When the surface reaction BC(ads) → B(ads) + C(ads) on Mo(321) is calculated with harmonic transition-state theory on optB88-vdW//rev-vdW-DF2 (remark: the same calculation in rev-vdW-DF2 missed its lab check on barriers; only an estimate, as no saddle converged), the log10 of the forward rate constant in s⁻¹ (200 °C) is 3.4, the log10 of the forward rate constant in s⁻¹ (300 °C) is 5.1, the log10 of the forward rate constant in s⁻¹ (400 °C) is 6.3 and the log10 of the backward rate constant in s⁻¹ (300 °C, per site at unit coverages) is 9.5.
We ran DFT-HSE06 on a vacancy of N in BN [F-43m] (in its lowest form at each charge) (remark: not checked against measurements) and found that its change in formation energy at a hydrostatic volume change of -1.5% (charge +1, Fermi level at the valence band top) is -36 meV, its change in formation energy at a hydrostatic volume change of +1.5% (charge +1, Fermi level at the valence band top) is 26 meV, its change in formation energy at -2% biaxial strain in the (001) plane in the most favourable orientation (charge +1, Fermi level at the valence band top) is -7 meV, its change in formation energy at +2% biaxial strain in the (001) plane in the most favourable orientation (charge +1, Fermi level at the valence band top) is 203 meV, its change in formation energy at -1% strain under uniaxial stress along [110] in the most favourable orientation (charge +1, Fermi level at the valence band top) is 28 meV and its change in formation energy at +1% strain under uniaxial stress along [110] in the most favourable orientation (charge +1, Fermi level at the valence band top) is 55 meV.
We ran ωB97M-V//ωB97X-D3(BJ) on the gas-phase dissociation Rh(SiH3)(CO)4⁺ → Rh(CO)4⁺ + SiH3 (remark: not checked against measurements) and found that its dissociation energy at 0 K is 1.34 eV.
We ran optB88-vdW//rev-vdW-DF2 on NH3 adlayer on Si-terminated NbSi2(10-12) (1.53 nm² cell) (remark: not checked against measurements; the surface itself rearranges; at best metastable in rev-vdW-DF2) and found that its mean adsorption energy per adsorbate (negative if bound) (4.6 per nm²) is -0.51 eV.